When ScBi2Se2S2Cl (Cm, no. 8) is calculated with PBEsol, the mean S–neighbor distance (3 nearest neighbors) is 2.633 angstrom and the mean Se–neighbor distance (3 nearest neighbors) is 2.744 angstrom.

We ran r2SCAN on La5NO2S4 (C2/m) and found that its mean S–neighbor distance (3 nearest neighbors) is 2.956 angstrom.

We ran rVV10 on Bi2In2Te5S (Pm, no. 6) and found that its mean S–neighbor distance (3 nearest neighbors) is 2.690 angstrom and its mean Te–neighbor distance (3 nearest neighbors) is 3.095 angstrom.

When Hf2SeSTe2 (C2/m, no. 12) is calculated with r²SCAN+D3(BJ), the mean S–neighbor distance (3 nearest neighbors) is 2.553 angstrom and the mean Se–neighbor distance (3 nearest neighbors) is 2.665 angstrom.

When TaMo3S6Te2 (Cm) is calculated with r²SCAN+D3(BJ), the mean S–neighbor distance (3 nearest neighbors) is 2.415 angstrom.

We ran r²SCAN+rVV10 on Ti2Pt2SeS3Te4 (P1, no. 1) and found that its mean S–neighbor distance (3 nearest neighbors) is 2.417 angstrom.

When Ta4C2Se3S (Pm) is calculated with r²SCAN+D3(BJ), the mean S–neighbor distance (3 nearest neighbors) is 2.483 angstrom and the mean Se–neighbor distance (3 nearest neighbors) is 2.606 angstrom.

We ran rVV10 on Ta4Se7S (Cm, no. 8) and found that its mean S–neighbor distance (3 nearest neighbors) is 2.496 angstrom and its mean Se–neighbor distance (3 nearest neighbors) is 2.634 angstrom.

We ran r²SCAN+rVV10 on CrSb3Se6S2 (C2/m, no. 12) and found that its mean S–neighbor distance (3 nearest neighbors) is 2.547 angstrom and its mean Se–neighbor distance (3 nearest neighbors) is 2.686 angstrom.

We ran HSE06 on Rb2Pt4Se3S3 (P1) and found that its mean S–neighbor distance (3 nearest neighbors) is 2.354 angstrom.

When Zr4AsS5 (C2/m, no. 12) is calculated with r2SCAN, the mean S–neighbor distance (3 nearest neighbors) is 2.587 angstrom.

When BaCu2InSe3S (Cm, no. 8) is calculated with r2SCAN, the mean S–neighbor distance (3 nearest neighbors) is 2.426 angstrom and the mean Se–neighbor distance (3 nearest neighbors) is 2.551 angstrom.